First-principles data

compound & symmetry & case & theory & result \\
\hline
CdMg3Te4 & P-43m & Ru incorporated on the Mg sublattice (Ru_Mg), an ordered alloy & r2SCAN+rVV10 & ruthenium Bader net charge at a total defect charge of +2 0.18 e; ruthenium Bader net charge at a total defect charge of +1 0.22 e; ruthenium Bader net charge at a total defect charge of -1 0.15 e \\
hafnon (hafnium orthosilicate) & - & Ru incorporated on the Si sublattice (Ru_Si) & r²SCAN & ruthenium Bader net charge at a total defect charge of +3 2.29 e; ruthenium Bader net charge at a total defect charge of +2 2.17 e; ruthenium Bader net charge at a total defect charge of -1 1.43 e; ruthenium Bader net charge at a total defect charge of -3 0.76 e; ruthenium Bader net charge at a total defect charge of -4 0.15 e \\